Computed values

Calculations on Ge-doped Σ5 (001) twist grain boundary in fcc Rh (substituting on the most compressed Rh site, one solute atom per 0.72 nm²) with r2SCAN (remark: this method missed its lab check) yield an E$_{seg}$ vs. substitutional solute in bulk Rh (E$_{seg}$ < 0: segregation favored) of -0.01 eV.